silicon (100)-(2×1) with a single chlorine on each dimer atom, etch step (*Si)2SiCl2 + HCl(g) → (*Si)SiCl3 + *SiH (HCl breaking the Si-Si back bond; once the site has reacted with 1 HCl), 1.18 nm^2 surface supercell by HSE06-D3(BJ)//r2SCAN+rVV10 (remark: not checked against measurements; includes the strain of a crowded layer) → adsorption energy before reaction (negative if bound) -0.20 eV, reaction energy (from the separated reactants to the product) -0.48 eV